DFT results

free-standing HfO$_{2}$ slab (parent phase: tetragonal P42/nmc, orientation: (101), cation layers: 6), clean slab co-doped (1 La_Hf, 1 F_O) per 45 Å² cell, dopants in the cation layer beneath the outermost one, indexed on a 3.6 × 3.6 × 5.2 Å cell; r2SCAN+rVV10 (remark: not checked against measurements; the doped film is only metastable); mean Δ bond vector, doped vs undoped, in cation layer 1 from the dopant-side face: 0.60 Å; mean Δ bond vector, doped vs undoped, in cation layer 2 from the dopant-side face: 0.45 Å; mean Δ bond vector, doped vs undoped, in cation layer 3 from the dopant-side face: 0.12 Å; mean Δ bond vector, doped vs undoped, in cation layer 4 from the dopant-side face: 0.03 Å; mean Δ bond vector, doped vs undoped, in cation layer 5 from the dopant-side face: 0.01 Å; mean Δ bond vector, doped vs undoped, in cation layer 6 from the dopant-side face: 0.01 Å
free-standing β-Ga$_{2}$O$_{3}$ (100) slab (C2/m phase) with 6 cation layers, bare (2×1) cell, 1 Al_Ga per 35 Å², dopants in the outermost cation layer, indexed on a 12.2 × 3.0 × 5.8 Å cell; r2SCAN+rVV10 (remark: not checked against measurements); mean Δ bond vector, doped vs undoped, in cation layer 1 from the dopant-side face: 0.04 Å; mean Δ bond vector, doped vs undoped, in cation layer 2 from the dopant-side face: 0.02 Å; mean Δ bond vector, doped vs undoped, in cation layer 3 from the dopant-side face: 0.01 Å; mean Δ bond vector, doped vs undoped, in cation layer 4 from the dopant-side face: 0.00 Å; mean Δ bond vector, doped vs undoped, in cation layer 5 from the dopant-side face: 0.00 Å; mean Δ bond vector, doped vs undoped, in cation layer 6 from the dopant-side face: 0.00 Å
freestanding ZrO$_{2}$ membrane with ($\bar{1}$11) faces and 6 cation layers, derived from the monoclinic P21/c polymorph, clean surfaces, 2 Al substituting for Zr and 1 O vacancy per 44 Å² cell, dopants in the central layers; r2SCAN+rVV10 (remark: not checked against measurements; the doped film is only metastable); average bond-vector change from doping in the 1-from-surface cation layer, both-face mean: 0.10 Å; average bond-vector change from doping in the 2-from-surface cation layer, both-face mean: 0.15 Å; average bond-vector change from doping in the 3-from-surface cation layer, both-face mean: 0.38 Å
freestanding corundum-type Al$_{2}$O$_{3}$ (α phase, R$\bar{3}$c) nanosheet with (0001) faces and a thickness of 7 cation layers, hkl in the 4.8 × 4.8 × 13.0 Å setting, 2×2 supercell, unpassivated, 2 Ca-substituted Al sites and 1 O vacancy per 78 Å² cell, dopants in the centre of the film; r2SCAN+rVV10 (remark: not checked against measurements; includes a lasting rearrangement of the host); average bond-vector change from doping in the 1-from-surface cation layer, both-face mean: 0.07 Å; average bond-vector change from doping in the 2-from-surface cation layer, both-face mean: 0.08 Å; average bond-vector change from doping in the 3-from-surface cation layer, both-face mean: 0.24 Å; average bond-vector change from doping in the 4-from-surface cation layer, both-face mean: 0.34 Å
a free-standing (001) film of 6 cation layers cut from antipolar orthorhombic (Pbca) ZrO2, indexed on a 10.1 × 5.3 × 5.1 Å cell, bare, doped with 2 Gd for Zr and 1 O vacancy per 53 Å² cell, dopants in the second cation layer; r2SCAN+rVV10 (remark: not checked against measurements); mean Δ bond vector, doped vs undoped, in cation layer 1 from the dopant-side face: 0.94 Å; mean Δ bond vector, doped vs undoped, in cation layer 2 from the dopant-side face: 0.90 Å; mean Δ bond vector, doped vs undoped, in cation layer 3 from the dopant-side face: 0.37 Å; mean Δ bond vector, doped vs undoped, in cation layer 4 from the dopant-side face: 0.06 Å; mean Δ bond vector, doped vs undoped, in cation layer 5 from the dopant-side face: 0.02 Å; mean Δ bond vector, doped vs undoped, in cation layer 6 from the dopant-side face: 0.02 Å
freestanding Hf$_{0.5}$Zr$_{0.5}$O$_{2}$ membrane with (001) faces and 6 cation layers, derived from the monoclinic P21/c polymorph, Hf and Zr in alternate planes, 2×1 cell, bare, doped with 1 Ce for Hf per 53 Å² cell, dopants in the outermost cation layer at the face with the lower vacuum level before doping; r2SCAN+rVV10 (remark: not checked against measurements); mean doping-induced bond-vector change in cation layer 1 from the face with the higher pre-doping vacuum level: 0.00 Å; mean doping-induced bond-vector change in cation layer 2 from the face with the higher pre-doping vacuum level: 0.00 Å; mean doping-induced bond-vector change in cation layer 3 from the face with the higher pre-doping vacuum level: 0.01 Å; mean doping-induced bond-vector change in cation layer 4 from the face with the higher pre-doping vacuum level: 0.01 Å; mean doping-induced bond-vector change in cation layer 5 from the face with the higher pre-doping vacuum level: 0.05 Å; mean doping-induced bond-vector change in cation layer 6 from the face with the higher pre-doping vacuum level: 0.14 Å
a free-standing (111) film of 6 cation layers cut from polar orthorhombic (Pca21) ZrO2, polar axis c, with 1 × (OH⁻ added on the positive face and H⁺ added on the negative face), doped with 1 Ti for Zr per 46 Å² cell, dopants in the outermost cation layer at the polarization's positive face; r2SCAN+rVV10 (remark: not checked against measurements); layer-resolved mean bond-vector change on doping, cation layer 1 from the positive polar surface: 0.16 Å; layer-resolved mean bond-vector change on doping, cation layer 2 from the positive polar surface: 0.04 Å; layer-resolved mean bond-vector change on doping, cation layer 3 from the positive polar surface: 0.01 Å; layer-resolved mean bond-vector change on doping, cation layer 4 from the positive polar surface: 0.00 Å; layer-resolved mean bond-vector change on doping, cation layer 5 from the positive polar surface: 0.00 Å; layer-resolved mean bond-vector change on doping, cation layer 6 from the positive polar surface: 0.00 Å
free-standing rock-salt (Fm-3m) MgO(100) slab with 7 cation layers, 3×3 cell with bare faces: 1 Zn substituted for Mg, 79 Å² cell, dopant layer = 2nd cation layer from the surface; r2SCAN+rVV10 (remark: not checked against measurements); mean Δ bond vector, doped vs undoped, in cation layer 1 from the dopant-side face: 0.01 Å; mean Δ bond vector, doped vs undoped, in cation layer 2 from the dopant-side face: 0.01 Å; mean Δ bond vector, doped vs undoped, in cation layer 3 from the dopant-side face: 0.01 Å; mean Δ bond vector, doped vs undoped, in cation layer 4 from the dopant-side face: 0.00 Å; mean Δ bond vector, doped vs undoped, in cation layer 5 from the dopant-side face: 0.00 Å; mean Δ bond vector, doped vs undoped, in cation layer 6 from the dopant-side face: 0.00 Å
a free-standing (101) film of 6 cation layers cut from tetragonal (P42/nmc) ZrO2, indexed on a 3.6 × 3.6 × 5.2 Å cell, bare, doped with 2 Dy for Zr and 1 O vacancy per 45 Å² cell, dopants in the outermost cation layer; r2SCAN+rVV10 (remark: not checked against measurements); mean Δ bond vector, doped vs undoped, in cation layer 1 from the dopant-side face: 0.48 Å; mean Δ bond vector, doped vs undoped, in cation layer 2 from the dopant-side face: 0.24 Å; mean Δ bond vector, doped vs undoped, in cation layer 3 from the dopant-side face: 0.07 Å; mean Δ bond vector, doped vs undoped, in cation layer 4 from the dopant-side face: 0.02 Å; mean Δ bond vector, doped vs undoped, in cation layer 5 from the dopant-side face: 0.02 Å; mean Δ bond vector, doped vs undoped, in cation layer 6 from the dopant-side face: 0.05 Å
freestanding HfO$_{2}$ membrane with (001) faces and 6 cation layers, derived from the monoclinic P21/c polymorph, dopants in the second cation layer: 1 Y for Hf and 1 interstitial H in a bare 2×1 cell of 53 Å²; r2SCAN+rVV10 (remark: not checked against measurements; includes a move of the H to the surface); mean Δ bond vector, doped vs undoped, in cation layer 1 from the dopant-side face: 0.18 Å; mean Δ bond vector, doped vs undoped, in cation layer 2 from the dopant-side face: 0.12 Å; mean Δ bond vector, doped vs undoped, in cation layer 3 from the dopant-side face: 0.05 Å; mean Δ bond vector, doped vs undoped, in cation layer 4 from the dopant-side face: 0.01 Å; mean Δ bond vector, doped vs undoped, in cation layer 5 from the dopant-side face: 0.00 Å; mean Δ bond vector, doped vs undoped, in cation layer 6 from the dopant-side face: 0.00 Å
a free-standing (100) film of 6 cation layers cut from polar orthorhombic (Pca21) ZrO2, polar axis c, 1×2 cell, bare, doped with 2 Y for Zr and 1 O vacancy per 51 Å² cell, dopants in the second cation layer; r2SCAN+rVV10 (remark: not checked against measurements; the doped film is only metastable); mean Δ bond vector, doped vs undoped, in cation layer 1 from the dopant-side face: 0.42 Å; mean Δ bond vector, doped vs undoped, in cation layer 2 from the dopant-side face: 0.34 Å; mean Δ bond vector, doped vs undoped, in cation layer 3 from the dopant-side face: 0.12 Å; mean Δ bond vector, doped vs undoped, in cation layer 4 from the dopant-side face: 0.04 Å; mean Δ bond vector, doped vs undoped, in cation layer 5 from the dopant-side face: 0.02 Å; mean Δ bond vector, doped vs undoped, in cation layer 6 from the dopant-side face: 0.01 Å
free-standing ZrO$_{2}$ slab (parent phase: tetragonal P42/nmc, orientation: (101), cation layers: 6), clean slab co-doped (1 La_Zr, 1 F_O) per 45 Å² cell, dopants in the cation layer beneath the outermost one, indexed on a 3.6 × 3.6 × 5.2 Å cell; r2SCAN+rVV10 (remark: not checked against measurements); mean Δ bond vector, doped vs undoped, in cation layer 1 from the dopant-side face: 0.58 Å; mean Δ bond vector, doped vs undoped, in cation layer 2 from the dopant-side face: 0.42 Å; mean Δ bond vector, doped vs undoped, in cation layer 3 from the dopant-side face: 0.10 Å; mean Δ bond vector, doped vs undoped, in cation layer 4 from the dopant-side face: 0.03 Å; mean Δ bond vector, doped vs undoped, in cation layer 5 from the dopant-side face: 0.02 Å; mean Δ bond vector, doped vs undoped, in cation layer 6 from the dopant-side face: 0.04 Å
freestanding HfO$_{2}$ membrane with (001) faces and 6 cation layers, derived from the monoclinic P21/c polymorph, 2 × 1 lateral supercell, no passivation, In_Hf ×2 and V_O ×1 per 53 Å² cell, dopants in the mid-slab layers; r2SCAN+rVV10 (remark: not checked against measurements); average bond-vector change from doping in the 1-from-surface cation layer, both-face mean: 0.04 Å; average bond-vector change from doping in the 2-from-surface cation layer, both-face mean: 0.08 Å; average bond-vector change from doping in the 3-from-surface cation layer, both-face mean: 0.24 Å
freestanding ZrO$_{2}$ membrane with (001) faces and 6 cation layers, derived from the monoclinic P21/c polymorph, 1 Ge (on Zr) per 54 Å² 2×1 cell, clean faces, dopants at the film centre; r2SCAN+rVV10 (remark: not checked against measurements; the doped film is only metastable); average bond-vector change from doping in the 1-from-surface cation layer, both-face mean: 0.06 Å; average bond-vector change from doping in the 2-from-surface cation layer, both-face mean: 0.09 Å; average bond-vector change from doping in the 3-from-surface cation layer, both-face mean: 0.14 Å
free-standing β-Ga$_{2}$O$_{3}$ (100) slab (C2/m phase) with 6 cation layers, indexed on a 12.2 × 3.0 × 5.8 Å cell, 2×1 cell, bare, doped with 1 Si for Ga and 1 N for O per 35 Å² cell, dopants in the second cation layer; r2SCAN+rVV10 (remark: not checked against measurements); mean Δ bond vector, doped vs undoped, in cation layer 1 from the dopant-side face: 0.05 Å; mean Δ bond vector, doped vs undoped, in cation layer 2 from the dopant-side face: 0.13 Å; mean Δ bond vector, doped vs undoped, in cation layer 3 from the dopant-side face: 0.05 Å; mean Δ bond vector, doped vs undoped, in cation layer 4 from the dopant-side face: 0.02 Å; mean Δ bond vector, doped vs undoped, in cation layer 5 from the dopant-side face: 0.01 Å; mean Δ bond vector, doped vs undoped, in cation layer 6 from the dopant-side face: 0.00 Å